crystal; symmetry; system; method; result
cubic Mn(100) surface; P4132, No. 213; terminated by 2 Mn over Mn; r²SCAN; sphere-integrated magnetisation of the outermost manganese atoms 4.02 μB
monoclinic Ba3SrIr2O9(001) surface; C2/c, No. 15; terminated by a half-occupied layer of BaO over O and Ir; r²SCAN; sphere-integrated magnetisation of the outermost iridium atoms 0.98 μB